## Si(100)-(2×1), with one F on each dimer atom, etch step (*Si)2GeF2 + HF(g) → (*Si)GeF3 + *SiH (HF breaking the Ge-Si back bond; once the site has reacted with 1 F2; Ge in place of the reacting Si atom), 1.18 nm² cell
transition-state theory on RPBE//r2SCAN+rVV10 results
remark: r2SCAN+rVV10 missed its lab check on barriers
log10(rate/s⁻¹) per free site, from the gas at 1 Torr and 25 °C: -25.3
log10(rate/s⁻¹) per free site, from the gas at 1 Torr and 250 °C: -13.2
log10(rate/s⁻¹) per free site, from the gas at 1 Torr and 600 °C: -6.7

## α-cristobalite SiO2(101) surface with 4.9 single silanols/nm², etch step (*O)3SnF + HCl(g) → (*O)2SnClF···*OH (HCl adding across the Sn-O back bond; Sn in place of the reacting Si atom), simulation cell of 1.63 nm²
transition-state theory on HSE06-D3(BJ)//r2SCAN+rVV10 with a ωB97M-V cluster correction results
remark: r2SCAN+rVV10 missed its lab check on barriers
log10(r/s⁻¹) for barrier crossing per vacant site from the gas at 1 Torr and 25 °C: 4.1
log10(r/s⁻¹) for barrier crossing per vacant site from the gas at 1 Torr and 250 °C: 3.4
log10(r/s⁻¹) for barrier crossing per vacant site from the gas at 1 Torr and 600 °C: 3.1
log₁₀[k(25 °C)/s⁻¹] for reaction from the adsorbed complex: 6.5
log₁₀[k(250 °C)/s⁻¹] for reaction from the adsorbed complex: 8.9
log₁₀[k(600 °C)/s⁻¹] for reaction from the adsorbed complex: 10.2

## Si(110) surface with its remaining dangling bonds terminated by H, reaction SiHCl3(g) → SiHCl2* + Cl* (dissociative adsorption; SiHCl2 goes to the Ge atom and Cl to the Si atom) at two bonded surface atoms (bare Si and bare Ge), A = 1.25 nm² per surface cell
transition-state theory on HSE06-D3(BJ)//r2SCAN+rVV10 with a CCSD(T) cluster correction results
remark: r2SCAN+rVV10 missed its lab check on barriers
log10(rate/s⁻¹) per free site from the gas at 1 Torr, 400 °C: 0.7
log10(rate/s⁻¹) per free site from the gas at 1 Torr, 600 °C: 0.8
log10(rate/s⁻¹) per free site from the gas at 1 Torr, 800 °C: 0.9
log10(rate/s⁻¹) per free site from the gas at 1 Torr, 1000 °C: 1.0
lg(k/s⁻¹), adsorbed state → TS, at 400 °C: 8.9
lg(k/s⁻¹), adsorbed state → TS, at 600 °C: 9.5

## H-terminated Si(001)-(2×1) with a subsurface C neighbour (one atom, just below the reaction site), reaction GeH4(g) + H* → GeH3* + H2(g) (exchange with a surface group; the molecule's Ge atom gives one of its own H atoms to the leaving group, and takes the surface's) at a surface Si atom, A = 2.36 nm² per surface cell
transition-state theory on r2SCAN+rVV10 results
remark: not checked against measurements
log10(rate/s⁻¹) per free site from the gas at 1 Torr, 400 °C: -9.2
log10(rate/s⁻¹) per free site from the gas at 1 Torr, 600 °C: -5.8
log10(rate/s⁻¹) per free site from the gas at 1 Torr, 800 °C: -3.7
log10(rate/s⁻¹) per free site from the gas at 1 Torr, 1000 °C: -2.2

## clean Si(001)-2×1, with one Sn atom in the nearest like top site that isn't bonded to the site, reaction PH3(g) → PH2* + H* (dissociative adsorption) at the two atoms of one dimer (bare Si and bare Si), 2.36 nm² cell
transition-state theory on HSE06-D3(BJ)//r2SCAN+rVV10 results
remark: r2SCAN+rVV10 missed its lab check on barriers
log10(rate/s⁻¹) per free site from the gas at 1 Torr, 1000 °C: 4.6

## unpassivated, adsorbate-free Ge(001) surface, 2×1, reaction Ge2H6(g) → Ge2H5* + H* (dissociative adsorption) at neighbouring atoms of two dimers in one row (bare Ge and bare Ge), A = 2.56 nm² per surface cell
transition-state theory on r2SCAN+rVV10 results
remark: this method missed its lab check on barriers
log10(rate/s⁻¹) per free site from the gas at 1 Torr, 300 °C: 2.2
log10(rate/s⁻¹) per free site from the gas at 1 Torr, 400 °C: 2.0
log10(rate/s⁻¹) per free site from the gas at 1 Torr, 500 °C: 1.9
lg(k/s⁻¹), adsorbed state → TS, at 300 °C: 8.2
lg(k/s⁻¹), adsorbed state → TS, at 400 °C: 8.7
lg(k/s⁻¹), adsorbed state → TS, at 500 °C: 9.0

## clean AlN(11-20), reaction SiH4(g) → SiH3* + H* (dissociative adsorption; SiH3 goes to the N atom and H to the Al atom) at two bonded surface atoms (bare Al and bare N), 1.07 nm² cell
transition-state theory on HSE06-D3(BJ)//r2SCAN+rVV10 results
remark: r2SCAN+rVV10 missed its lab check on barriers
log10(rate/s⁻¹) per free site from the gas at 1 Torr, 1600 °C: 4.5
lg(k/s⁻¹), adsorbed state → TS, at 1100 °C: 12.5
lg(k/s⁻¹), adsorbed state → TS, at 1350 °C: 12.5
lg(k/s⁻¹), adsorbed state → TS, at 1600 °C: 12.5

## hydroxylated monoclinic HfO2(-111), with 2.3 terminal OH and 2.3 bridging OH per nm², reaction O-Hf(NEtMe)3* + H2O → O-Hf(NEtMe)2(OH)* + HNEtMe (co-reactant's ligand exchange; following O-H* + Hf(NEtMe)4 → O-Hf(NEtMe)3* + HNEtMe; the grafted Hf is bonded to two O of the surface), 1.31 nm² cell
transition-state theory on ωB97M-V//r2SCAN+rVV10 results
remark: r2SCAN+rVV10 missed its lab check on barriers; a higher saddle may lie on the way; the barrier may be largely the molecule's release from another site
log10(rate/s⁻¹) per free site from the gas at 1 Torr, 300 °C: 1.7
log10(rate/s⁻¹) per free site from the gas at 1 Torr, 400 °C: 1.7
lg(k/s⁻¹), adsorbed state → TS, at 100 °C: -3.8
lg(k/s⁻¹), adsorbed state → TS, at 200 °C: -0.3
lg(k/s⁻¹), adsorbed state → TS, at 300 °C: 2.0
lg(k/s⁻¹), adsorbed state → TS, at 400 °C: 3.6

## β-Si3N4(0001) with F and NH coverages of 6.0 and 6.0 nm⁻², etch step (*N)2(*NH)SiF + HCl(g) → (*N)2SiClF···*NH2 (HCl adding across the Si-N back bond (to *NH)), simulation cell of 1.50 nm²
transition-state theory on RPBE//r2SCAN+rVV10 results
remark: r2SCAN+rVV10 missed its lab check on barriers
log10(r/s⁻¹) for barrier crossing per vacant site from the gas at 1 Torr and 25 °C: -26.3
log10(r/s⁻¹) for barrier crossing per vacant site from the gas at 1 Torr and 250 °C: -14.1
log10(r/s⁻¹) for barrier crossing per vacant site from the gas at 1 Torr and 600 °C: -7.6